First-principles data

According to PBE, Tl₃IrF₆ (thallium iridium fluoride) (space group Fm3̄m, no. 225) has a formation energy of -1.59 eV/atom. At the SCAN level, Ti2SiGe (space group Pmma) shows a formation energy of -0.44 eV/atom. According to MACE-MPA-0 (machine-learned potential), Pt₄CoAl₃ intermetallic (space group P3m1, no. 156) has a formation energy of -0.57 eV/atom. According to LDA, MoCSi (space group I4mm) (remark: doubtful: it includes the strain energy of another functional's geometry) has a formation energy of 0.32 eV/atom.